* N vacancy at the 180° domain wall on (101̄0) in wurtzite AlN, zigzag inversion domain wall IDB*, defect charge +1, one defect in every 185 Å² of wall plane: LDA on r²SCAN+rVV10 geometries (remark: not checked against measurements; uncorrected for its images' field, which can attract the wall) energy of attraction between the defect and the domain wall (negative if they repel) 0.214 eV, abs(ΔE) between the two domains 0.000 eV
* Ta₃SnS₆ (P6₃/mcm, no. 193), r2SCAN lattice parameters and atomic positions: LAK average Fermi velocity 4.38 ×10⁵ m/s
* SiBr₄ adsorbed on the fluorinated α-Al₂O₃(0001) surface with a bridging F density of 15.3 nm⁻², molecular adsorption, coverage 0.73 nm⁻²: r²SCAN+rVV10 adsorption-induced deformation energy of the surface 0.00 eV, molecular deformation energy on adsorption 0.00 eV, interaction energy of the strained adsorbate and surface in the distortion/interaction analysis -0.37 eV, nonlocal correlation contribution to the adsorption energy (dispersion) -0.30 eV, ΔZPVE upon adsorption 0.01 eV, maximum harmonic frequency of the adsorbate 490 cm-1
* AlF3 adsorbed on Mo(111): detailed balance with unit sticking on optB88-vdW//rev-vdW-DF2 (remark: the same calculation in rev-vdW-DF2 missed its lab check on binding energies) base-10 logarithm of the desorption rate constant in s⁻¹ at 200 °C -16.4, base-10 logarithm of the desorption rate constant in s⁻¹ at 300 °C -10.6, base-10 logarithm of the desorption rate constant in s⁻¹ at 400 °C -6.6
* rutile TiO₂ with 2 Al_Ti and 1 V_O per 16-f.u. cell, lowest in energy of the configurations sampled, (110) film fully strained on IrO₂, Cm structure, undistorted rutile axes a ≤ b, monodomain at 0 K with strain held fixed: r²SCAN+rVV10 with PBEsol's Born charges and ε∞ (remark: this method missed its lab check; the rutile cell can't hold a distortion that may lower it; for one orientation of the dopants; the cell is polar, so this may be a frozen ferroelectric's response; r2SCAN+rVV10 missed a lab check of how strain shifts anatase's soft mode; undoped rutile TiO2 comes out much too soft) out-of-plane polarization change ΔP⊥ under a field of 1 MV/cm applied in the softer sense 4.38 μC/cm², volumetric energy storage density (ESD) at 1 MV/cm across the film thickness in the softer bias polarity 2.19 J/cm³
* InGaZnO₄ with an amorphous structure, Zn atom (bonded to 4 O; 2.91 Å from the defect) at an O vacancy holding one H (charge -1; as H on metal; the missing O was bonded to 1 Ga and 2 Zn; nearest metals Zn at 1.9 Å, Ga at 2.0 Å, Zn at 2.1 Å, Ga at 2.6 Å and Zn at 2.9 Å): r²SCAN (remark: not checked against measurements; a learned potential made the glass; metals trap two of the electrons, and in HSE06 such forms are almost never as stable as charge +1; includes a lasting rearrangement of the glass; without the cell's charged background, about 0.2 eV higher per unit of positive charge; with the core hole its sign may differ) initial-state Zn 1s core-level binding energy shift relative to the Zn average in the defect-free film 0.00 eV, initial-state chemical shift of the Zn 1s XPS binding energy from the same atom's defect-free value 0.07 eV
* β-trisilicon tetranitride, antisite nitrogen on the silicon sublattice, net spin moment: 1 μB for charge +2, 0 μB for charge +1: r²SCAN (remark: one charge would lose its carrier to a band; this method missed its lab check) (2+/+) double donor level above the valence band -0.01 eV, (2+/+) double donor level below the conduction band 4.99 eV
* aqueous [BF3-F]⁻, before any attack on the bond shown by the dash: B3LYP-D4/C-PCM length of the B–F bond to the leaving group 1.411 Å